First-principles data

With optB88-vdW//r2SCAN+rVV10, we obtain for the reaction Mo(cht)(CO)3 → Mo(cht)(CO)2* + CO* (Mo(cht)(CO)3 = tricarbonyl(cycloheptatriene)molybdenum) at a full inhibitor layer of butanethiol (bound by BuSH → C4H9S* + ½ H2; 6.1 per nm²) on clean (110) facet of W (1.48 nm² cell) (remark: not checked against measurements; from a constrained structure, not a true saddle; its electronic state is in doubt; the inhibitors move aside, over an unknown barrier) an activation barrier from the adsorbed state of 8.13 eV.
With r2SCAN+rVV10, we obtain for the reaction [C4H3S]* + Mo(CO)6 → [C4H3S]Mo(CO)5* + CO at a full inhibitor layer of thiophene (bound by thiophene → C4H3S* + ½ H2; 3.9 per nm²) on TiN(100) (clean surface) (1.78 nm² cell) (remark: not checked against measurements; its electronic state is in doubt) an activation barrier from the adsorbed state of 1.23 eV.
With ωB97M-V//r2SCAN+rVV10, we obtain for the reaction Hf(MeCp)2Me(OMe) → Hf(MeCp)2(OMe)* + Me* (Hf(MeCp)2Me(OMe) = methoxo(methyl)bis(methylcyclopentadienyl)hafnium) on F-terminated amorphous HfO2 (6.7 F nm⁻²) (1.19 nm² cell) (remark: r2SCAN+rVV10 missed its lab check on barriers; a lower path may exist; crowded by its periodic images; one patch of a glass that a learned potential made; the slab has a lower form) an activation barrier from the adsorbed state of 1.13 eV and a ΔE‡ relative to the separated reactants of -1.06 eV.
With HSE06-D3(BJ)//r2SCAN+rVV10, we obtain for the reaction Si-H* + MoCl5 → Si-MoCl4* + HCl on β-Si3N4(0001) with 6.0 Si-H and 6.0 NH per nm² (1.50 nm² cell) (remark: r2SCAN+rVV10 missed its lab check on barriers; an approximate top, which may be no true saddle; includes a rearrangement of the surface; the adsorbed molecule has a nearly broken bond) an activation barrier from the adsorbed state of 2.04 eV.
With r2SCAN+rVV10, we obtain for the reaction Ru(acac)2(CO)2 → Ru(acac)(CO)2* + acac* (Ru(acac)2(CO)2 = bis(acetylacetonato)dicarbonylruthenium) on clean (110) facet of Mo (1.54 nm² cell) (remark: this method missed its lab check on barriers; a higher saddle may lie on the way; a lower path may exist; a structure isn't fully relaxed; an unconfirmed saddle; the adsorbed molecule has a nearly broken bond; the saddle may be that of another motion) an activation barrier from the adsorbed state of 0.06 eV.
With r2SCAN+rVV10, we obtain for the reaction Ir(MeCp)(chd) → Ir(MeCp)* + chd* (Ir(MeCp)(chd) = (1,3-cyclohexadiene)(methylcyclopentadienyl)iridium) on clean (0001) facet of Ru (1.01 nm² cell) (remark: this method missed its lab check on barriers; crowded by its periodic images; the adsorbed molecule has a nearly broken bond; the saddle covers only part of the step) an activation barrier from the adsorbed state of 1.55 eV.
With HSE06-D3(BJ)//r2SCAN+rVV10, we obtain for the reaction Ru(CO)3(chd·H)* + H2 → RuH(CO)3* + chd·H2 on amorphous TiO2 with 4.1 OH per nm², carrying the product of O-H* + Ru(chd)(CO)3 → O-Ru(CO)3(chd·H)* (1.46 nm² cell) (remark: not checked against measurements; one patch of a glass that a learned potential made) an activation barrier from the adsorbed state of 0.96 eV, a ΔE‡ relative to the separated reactants of 0.82 eV, a reaction energy with the products still adsorbed, referenced to the separated reactants of 0.04 eV, a ΔE_rxn (separated reactants → separated products) of 0.86 eV, an overall reaction energy, separated reactants to separated products (annealed surface) of 0.28 eV and a by-product desorption energy of 0.82 eV.
Calculations on the reaction MoH(C5H5)2* + H2 → MoH2(C5H5)* + CpH on Cu2O(100) with 5.6 bridging OH per nm² (a model of copper's native oxide), carrying the product of MoCp2H2 → MoH(C5H5)2* + H* (1.43 nm² cell) with rev-vdW-DF2//r2SCAN+rVV10 (remark: not checked against measurements) yield an activation barrier from the adsorbed state of 1.99 eV, a ΔE‡ relative to the separated reactants of 1.90 eV, a reaction energy with the products still adsorbed, referenced to the separated reactants of 0.51 eV, a ΔE_rxn (separated reactants → separated products) of 1.56 eV and a by-product desorption energy of 1.05 eV.
With rev-vdW-DF2//r2SCAN+rVV10, we obtain for the reaction MoO2Cl2 → MoO2Cl* + Cl* (opening one of the surface's Si-Ge bonds) on H-terminated Si0.5Ge0.5(100)-(2×1) (one H per dimer atom) (1.22 nm² cell) (remark: r2SCAN+rVV10 missed its lab check on barriers; one random arrangement of the alloy) an activation barrier from the adsorbed state of 1.39 eV and a ΔE‡ relative to the separated reactants of 1.01 eV.
With HSE06-D3(BJ)//r2SCAN+rVV10, we obtain for the reaction RuO4 → RuO4* (with its Ru=O added across a bond of the surface's Si, which opens) on OCH3-covered SiO2(101) in the α-cristobalite phase with an areal density of 4.9 OCH3/nm² (1.63 nm² cell) (remark: r2SCAN+rVV10 missed its lab check on barriers) an activation barrier from the adsorbed state of 2.18 eV and a ΔE‡ relative to the separated reactants of 1.68 eV.
With r2SCAN+rVV10, we obtain for the reaction Si3H8 → SiH(SiH3)2* + H* (opening one of the surface's Si-Si bonds) on Si(110), with one H on each top Si atom (1.25 nm² cell) (remark: this method missed its lab check on barriers) an activation barrier from the adsorbed state of 2.49 eV and a ΔE‡ relative to the separated reactants of 2.16 eV.
Calculations on the reaction Ru(C5H5)Et(CO)* + H2 → RuHEt(CO)* + CpH on AlN(0001), with NH2 on three in four of the top Al atoms and NH3 on the rest, carrying the product of RuCpEt(CO)2 → Ru(C5H5)Et(CO)* + CO (1.00 nm² cell) with r2SCAN+rVV10 (remark: not checked against measurements; the polar slab has an unscreened field; the precursor's own reaction is doubtful) yield an activation barrier from the adsorbed state of 0.91 eV, a ΔE‡ relative to the separated reactants of 0.82 eV and a ΔE_rxn (separated reactants → separated products) of 1.21 eV.